{"compound": "AgZr₂", "space_group": "I4/mmm, no. 139", "method": "EAM (force field)", "remark": "doubtful: it relaxed to a cell whose proportions differ from the given one's by over 8%; without LO-TO splitting", "highest zone-center phonon frequency [cm⁻¹]": 179}
{"compound": "AlIn₅P₆", "space_group": "P4̄m2, no. 115", "method": "PET-MAD-S 1.6 (machine-learned potential)", "remark": "without LO-TO splitting", "highest zone-center phonon frequency [cm⁻¹]": 416}
{"compound": "In₃Zn₅", "space_group": "P3m1, no. 156", "method": "PET-OMat-S (machine-learned potential)", "remark": "doubtful: it relaxed to a cell whose proportions differ from the given one's by over 8%; without LO-TO splitting", "highest zone-center phonon frequency [cm⁻¹]": 179}
{"compound": "GaSc₂YN₄", "space_group": "R3m, no. 160", "system": "constrained to the YSc₂InN₄ lattice", "method": "DFT (PBE)", "remark": "without LO-TO splitting", "highest zone-center phonon frequency [cm⁻¹]": 569}